Simulation summary

At the HSE06 hybrid DFT level, V_O with added S near the a-HfO₂/a-In₂O₃ interface (2.4 Å into the amorphous In2O3 from interface 1) (remark: one site in one model; one charge is only metastable; includes a wider rearrangement of the stack; this method missed its lab check) shows a thermodynamic transition level ε(+4/+3) relative to the valence band maximum of amorphous In₂O₃ of 3.30 eV.